Simulation summary

ωB97X-D3(BJ) gives the gas-phase protonolysis of (MeCp)Rh(chd) by CH3CH2OH, giving Rh(CH3CH2O)(chd) and MeCpH (MeCpH: 1-methylcyclopentadiene, chd: 1,3-cyclohexadiene) a length of the first reactant's rhodium–carbon bond undergoing reaction of 2.20 Å, a MBO(Rh–C) for the reacting bond in the first reactant of 1.85, a first reactant's Hirshfeld charge on rhodium of 0.33 e, a d(H–O) of the reacting bond in the second reactant of 0.96 Å and a Mayer bond order of the reacting H-O bond in the second reactant of 0.98. ωB97X-D3(BJ) gives the gas-phase protolysis Rh(EtCp)(cod) + CH3OH → Rh(CH3O)(cod) + EtCpH (EtCpH: 1-ethylcyclopentadiene, cod: 1,5-cyclooctadiene) a length of the first reactant's rhodium–carbon bond undergoing reaction of 2.21 Å, a MBO(Rh–C) for the reacting bond in the first reactant of 1.80, a first reactant's Hirshfeld charge on rhodium of 0.35 e, a d(H–O) of the reacting bond in the second reactant of 0.96 Å and a Mayer bond order of the reacting H-O bond in the second reactant of 0.98.